First-principles data

crystal  space group  system  method  remark  ΔE vs. ferromagnetic start [meV per Cr atom]
SrCrF4  I4/mcm  no spin  PBEsol+U  doubtful: it includes the strain energy of another functional's geometry  3890
W2CrTe4Se2  P3m1  spins alternating (0001) planes  BEEF-vdW  doubtful: it includes the strain energy of another functional's geometry  -0.57
Cr2AlInSe6  Cm  no spin  r²SCAN+rVV10  -  2154
LaCrCl2F4  I4/mmm  no spin  r2SCAN  -  3067
Hf2CrSi2  C2/m  no spin  LDA  doubtful: it includes the strain energy of another functional's geometry  -61.30
NaCrHfTe4  Cm  no spin  PBEsol+U  doubtful: it includes the strain energy of another functional's geometry  2594
Zr2Cr2CN3  Imm2  spins alternating (001) planes  vdW-DF-C09  doubtful: it includes the strain energy of another functional's geometry  2.49
Cr2Ga2SeS5  Cm  no spin  r²SCAN+rVV10  -  1988